| Compound | Space group | Case | Theory | Remark | Isotropic component of the ¹⁷⁷Hf hyperfine tensor [MHz] | ¹⁷⁷Hf anisotropic hyperfine parameter b (A∥ = a + 2b) [MHz] |
|---|---|---|---|---|---|---|
| hafnon (HfO4Si) | - | B(Si)-V(O) complex, charge 0, spin 1/2, about Cs symmetry, nucleus: Hf with 7 O at 2.10 to 2.29 Å, 3.61 Å from the atom with the most spin | r²SCAN on HSE06 geometries | hardly checked against measurements for such a metal; the orbital term is left out, and may be large; the isotropic part lacks core polarization | 68.0 | 8.20 |
| ordered Hf0.5Zr0.5O2 | Pc | La(Zr)-H(i) complex, polar orthorhombic phase, Hf and Zr in alternate (001) planes, charge -1, spin 1/2, about C1 symmetry, nucleus: Hf with 7 O at 2.04 to 2.25 Å, 3.46 Å from the atom with the most spin | PBEsol on HSE06 geometries | hardly checked against measurements for such a metal; this charge is never the stable one; the isotropic part lacks core polarization | 10.2 | -0.47 |
| monoclinic HfO2 | - | W(Hf)-Zr(Hf) complex, charge 0, spin 1, about C1 symmetry, nucleus: Hf with 7 O at 2.04 to 2.25 Å, 3.42 Å from the atom with the most spin | PBEsol on HSE06 geometries | hardly checked against measurements for such a metal; the isotropic part lacks core polarization | 9.87 | 0.31 |
| cubic O3Y2 | - | Hf(Y)-Hf(Y) complex, charge -1, spin 1/2, on the Y site with 6 O at a mean 2.28 Å and the Y site with 6 O at a mean 2.28 Å, about C1 symmetry, nucleus: Hf with 5 O at 2.07 to 2.26 Å, part of the defect, 3.88 Å from the atom with the most spin | PBEsol on HSE06 geometries | hardly checked against measurements for such a metal; the isotropic part lacks core polarization | 0.58 | 0.57 |
| cubic In2O3 | - | Hf(In)-O(i) complex, charge 0, spin 1/2, on the In site with 6 O at a mean 2.19 Å, about C1 symmetry, nucleus: Hf with 7 O at 2.01 to 2.21 Å, part of the defect, 2.01 Å from the atom with the most spin | DD-PBE0 on HSE06 geometries | this charge is never the stable one; the isotropic part lacks core polarization | -22.4 | -0.62 |
| sapphire (Al2O3) | - | Hf(Al)-V(Al) complex, charge +1, spin 3/2, about C1 symmetry, nucleus: Hf with 6 O at 1.92 to 2.25 Å, part of the defect, 4.34 Å from the atom with the most spin | r²SCAN on HSE06 geometries | the ground state is unsure; the isotropic part lacks core polarization | -0.64 | 0.16 |